First-principles data

Task: estimate the RPA, on RPBE's structures result for the (101) surface of Hf3BN2 (Immm) (sites: 1).
Answer: RPA adsorption energy of N -1.90 eV

Task: estimate the DFT (r2SCAN) result for D019 Fe3Ge.
Answer: lowest antisite pair formation energy 1.65 eV

Task: estimate the derived from HSE06, and from the study of doping limits (r2SCAN, against HSE06's band edges) result for Ruddlesden-Popper Ba2ZrO4.
Answer: energy span from the hole-doping limit to the electron-doping limit 4.20 eV

Q: What does DFT (r2SCAN) give for cubic ThPb3 (Pm-3m)?
A: The bulk modulus B is 64 GPa.

Q: What does r2SCAN+rVV10 give for the (1 -2 1) face of triclinic Pd4Ag7Au (P-1)?
A: The E_surf is 1.38 J/m^2.

Task: estimate the HSEsol result for Ag8Mg16Al7AsTe32 (I-42m).
Answer: computed band gap 1.93 eV

Q: What does r2SCAN, harmonic give for rhombohedral Cu4SnP10 (R3m)?
A: The min ω_opt(Γ) (r2SCAN, < 0 if imaginary) is 68 1/cm, the r2SCAN maximum zone-center phonon frequency without the nonanalytic correction is 494 1/cm, the lowest wavenumber of the cell-doubling phonons calculated with r2SCAN (negative if imaginary) is 47 1/cm, the largest-magnitude imaginary frequency in the r2SCAN phonon spectrum (shown as negative, 0 if none) is 0 1/cm, the phonon cutoff frequency from r2SCAN is 504 1/cm and the avg. phonon freq. (DFT, r2SCAN) is 267 1/cm.

Task: estimate the r2SCAN+rVV10 result for the (2 0 -1) face of monoclinic Hg2InBi5 (Cm).
Answer: E_surf 0.45 J/m^2

Task: estimate the r2SCAN+rVV10 result for triclinic Li2OsO4 (P-1).
Answer: Wulff shape elongation 1.04, flatness of the Wulff polyhedron 1.39, fractional area of the dominant set of symmetry-equivalent faces on the Wulff polyhedron 37 %, area-averaged γ of the equilibrium crystal shape (ECS) 0.73 J/m^2, formation energy ΔEf for a 5 nm crystallite -1.584 eV per atom and sphericity Ψ of the equilibrium particle shape 0.872

Q: What does DFT (r2SCAN) give for cubic Ta3In (Fm-3m)?
A: The magnetic moment is 0.00 μB/atom.

Q: What does DFT (r2SCAN) give for the (302) surface of CaSc2S4 (Pnma)?
A: The E_surf is 0.75 J/m^2.

Task: estimate the vdW-DF-cx result for trigonal BiInTe (P-3m1).
Answer: ρ 7.06 g/cc, energy relative to competing phases 51 meV per atom and total DOS at the Fermi energy 0.09 per eV per atom